Q: What does r2SCAN+rVV10 give for a surface N atom (bonded to 2 H and Si, and to Al of the adsorbate; donating an H bond to N; level with the adsorbate-free surface's top heavy atom; one of 2 alike) beside the adsorbed product of the step N-AlMeCl* + NH3 → N-AlCl(NH2)* + CH4 (earlier: AlMe2Cl monomer binds at N-H and loses Me as CH4) on NH2/NH-terminated β-Si3N4(0001) with 6.0 NH2 nm⁻² and 6.0 NH nm⁻² (surface coverage 0.67 nm⁻²) (remark: the product may have lower forms)?
A: The d_N-H is 1.02 Å, the d_N-Si is 1.79 Å, the length of the N-Al bond to the adsorbed species is 2.21 Å and the H-bond distance between its own H and the accepting N atom is 2.16 Å.

Q: What does r2SCAN+rVV10 give for an N atom (bonded to 2 H and N, and to Ru of the surface) of intact adsorbed N2H4 on Ru(0001) fully covered with fcc-site H (surface coverage 0.99 nm⁻²)?
A: The d_N-H is 1.02 Å, the nitrogen–nitrogen bond length is 1.44 Å, the N(adsorbate)-Ru(surface) bond distance is 2.34 Å and the vertical distance above the highest heavy atom of the adsorbate-free surface is 2.4 Å.

Q: What does r2SCAN+rVV10 give for an N atom (bonded to 2 H and N) of intact adsorbed N2H4 on bare Si(100), with buckled dimers (p(2×2)) (coverage 0.85 per nm²) (remark: at best metastable, as a reacted form is lower)?
A: The d_N-H is 1.02 Å, the nitrogen–nitrogen bond length is 1.46 Å and the vertical distance above the highest heavy atom of the adsorbate-free surface is 2.3 Å.

Q: What does r2SCAN+rVV10 give for an N atom (bonded to 2 H and C) of gaseous ethylamine (EtNH2) (isolated molecular species)?
A: The d_N-H is 1.01 Å and the d_N-C is 1.46 Å.

Q: What does r2SCAN+rVV10 give for an N atom (bonded to H and 2 C, and to Rh of the surface) of intact adsorbed pyrrole on bare Rh(111) (coverage 1.01 per nm²)?
A: The d_N-H is 1.02 Å, the d_N-C is 1.45 Å, the N(adsorbate)-Rh(surface) bond distance is 2.12 Å and the vertical distance above the highest heavy atom of the adsorbate-free surface is 2.1 Å.

Task: estimate the r2SCAN+rVV10 result for an N atom (bonded to 2 H and C, and to Cu of the surface) of intact adsorbed aniline on bare Cu(111) (coverage 1.14 per nm²).
Answer: d_N-H 1.01 Å, d_N-C 1.41 Å, N(adsorbate)-Cu(surface) bond distance 2.21 Å and vertical distance above the highest heavy atom of the adsorbate-free surface 2.3 Å

Q: What does r2SCAN+rVV10 give for a surface N atom (bonded to H and 3 Al; level with the adsorbate-free surface's top heavy atom) beside reacted HBr (split into Br (on Al) and H (on N)) on bare AlN(10-10) (coverage 1.08 per nm²) (remark: other products may be lower)?
A: The d_N-H is 1.02 Å, the d_min(N–Al) is 1.88 Å and the maximum N–Al bond length is 1.91 Å.

Task: estimate the r2SCAN+rVV10 result for an N atom (bonded to H, C and N) of intact adsorbed benzotriazole on clean TiN(100) slab (surface coverage 0.86 nm⁻²).
Answer: d_N-H 1.00 Å, d_N-C 1.36 Å, nitrogen–nitrogen bond length 1.37 Å and vertical distance above the highest heavy atom of the adsorbate-free surface 3.3 Å

Task: estimate the r2SCAN+rVV10 result for an N atom (in H2MgN; bonded to 2 H and Mg) of the adsorbed product of the step O-Mg(C5H5)* + NH3 → O-Mg(NH2)* + CpH (earlier: MgCp2 binds at O-H and loses Cp as CpH) on α-cristobalite SiO2(101) with 4.9 single silanols per nm² (coverage 0.61 per nm²) (remark: the product may have lower forms).
Answer: d_N-H 1.01 Å, d_N-Mg 1.90 Å and vertical distance above the highest heavy atom of the adsorbate-free surface 2.7 Å

Q: What does r2SCAN+rVV10 give for an N atom (bonded to 2 H and N, and to Al of the surface) of intact adsorbed N2H4 on amorphous Al2O3 with 7.2 OH per nm² (coverage 0.90 per nm²) (remark: one small patch, and a learned potential made the glass; the surface is metastable, as it has a lower form)?
A: The d_N-H is 1.02 Å, the nitrogen–nitrogen bond length is 1.44 Å, the N(adsorbate)-Al(surface) bond distance is 2.07 Å and the vertical distance above the highest heavy atom of the adsorbate-free surface is 0.0 Å.

Task: estimate the r2SCAN+rVV10 result for an N atom (bonded to 2 H, and to Si of the surface) of intact adsorbed NH2 on bare NiSi(010), in the setting Pnma, whose b is the shortest axis (coverage 0.89 per nm²) (remark: the thin slab distorts; the surface is metastable, as it has a lower form).
Answer: d_N-H 1.01 Å, N(adsorbate)-Si(surface) bond distance 1.71 Å and vertical distance above the highest heavy atom of the adsorbate-free surface 1.8 Å

Q: What does r2SCAN+rVV10 give for an N atom (bonded to 2 H and N, and to Hf of the surface) of intact adsorbed N2H4 on clean (-111)-oriented monoclinic HfO2 surface (surface coverage 0.76 nm⁻²)?
A: The d_N-H is 1.02 Å, the nitrogen–nitrogen bond length is 1.46 Å, the N(adsorbate)-Hf(surface) bond distance is 2.48 Å and the vertical distance above the highest heavy atom of the adsorbate-free surface is 0.9 Å.

Q: What does r2SCAN+rVV10 give for an N atom (bonded to 2 H and C; N-C 1.46 Å) of gaseous ethylenediamine (isolated molecular species)?
A: The d_N-H is 1.01 Å.

Q: What does r2SCAN+rVV10 give for an N atom (bonded to H and 2 C) of gaseous N,N'-diisopropyl-N'',N''-dimethylguanidine (Hguan) (isolated molecular species)?
A: The d_N-H is 1.01 Å, the d_min(N–C) is 1.40 Å and the maximum N–C bond length is 1.47 Å.

Q: What does r2SCAN+rVV10 give for an N atom (bonded to 2 H and C) of gaseous isopropylamine (iPrNH2) (isolated molecular species)?
A: The d_N-H is 1.01 Å and the d_N-C is 1.47 Å.

Task: estimate the r2SCAN+rVV10 result for an N atom (bonded to H and 2 C, and to Ir of the surface) of intact adsorbed HNMe2 on bare Ir(111) (coverage 0.98 per nm²).
Answer: d_N-H 1.02 Å, d_N-C 1.48 Å, N(adsorbate)-Ir(surface) bond distance 2.18 Å and vertical distance above the highest heavy atom of the adsorbate-free surface 2.3 Å